DFT results

Calculations on an ordered monolayer of the carboxylic acid C3H6O2 (R-COOH → RCOO* + H*, R = ethyl, H* on a surface anion) on clean rutile TiO2 (110) surface with BEEF-vdW on rev-vdW-DF2 geometries (remark: this kind of calculation missed its lab check; sensitive to the slab's thickness; at one density or more, not every molecule is bonded to the surface; at one density or more, protons moved, so the layer isn't quite the equation's product) yield a most stable coverage by energy per molecule (among 2.61, 3.49 and 5.23) of 2.61 molecules/nm².
Calculations on an ordered monolayer of the alcohol C8H18O (R-OH → RO* + ½ H2, R = octyl) on bare (110)-oriented tantalum surface with optB88-vdW on rev-vdW-DF2 geometries (remark: this kind of calculation missed its lab check) yield a most stable coverage by energy per molecule (among 3.72, 4.35 and 5.21) of 3.72 molecules/nm².